{"formula": "a Si dangling bond (backed by three C) near the interface of nitrided SiO2 on the polar faces of 4H-SiC", "case": "0.7 Å into the 4H-SiC from interface 1, the Si face, (0001), of 4H-SiC against nitrided SiO2, total charge +1, reaction: Si-H + H in a bond of the channel → bare Si + H2", "xc": "hybrid DFT (HSE06)", "remark": "one path at one site in one model; the bonds that change differ from those named; this method missed its lab check", "energy of the initial state relative to the neutral dangling bond alone, H2 in the gas and a hole at the valence edge of 4H-SiC [eV]": -1.20, "energy of the transition state relative to the neutral dangling bond alone, H2 in the gas and a hole at the valence edge of 4H-SiC [eV]": -0.56, "energy of the final state relative to the neutral dangling bond alone, H2 in the gas and a hole at the valence edge of 4H-SiC [eV]": -1.67}
{"formula": "Si DB backed by three C atoms near the 4H-SiC(0001)/Al2O3 interface", "case": "0.8 Å into the 4H-SiC from interface 1, the Si face, (0001), of 4H-SiC against Al2O3, total charge +1, reaction: Si-H + H in a bond of the channel → bare Si + H2", "xc": "hybrid DFT (HSE06)", "remark": "one path at one site in one model; an end point may not be fully relaxed; this method missed its lab check", "energy of the initial state relative to the neutral dangling bond alone, H2 in the gas and a hole at the valence edge of 4H-SiC [eV]": -1.33}